compound	system	theory	remark	Zn 2p3/2 chemical shift referenced to the substrate's own Zn 2p3/2 line [eV]
fluorinated ZnO(10-10) (wurtzite) with F at 11.9 per nm²	surface Zn atom (bonded to 2 O and F, and to 2 F of the adsorbate; 2.5 Å below the adsorbate-free surface's top heavy atom) beside reacted NF3 (split into NO (with O from the slab, with no bond to the surface) and 3 × F (on Zn)), surface concentration Γ = 0.75 nm⁻²	HSE06 ΔSCF on r²SCAN+rVV10 geometries	its lab check passed, but had no case like this; the surface is metastable, as it has a lower form; other products may be lower	0.81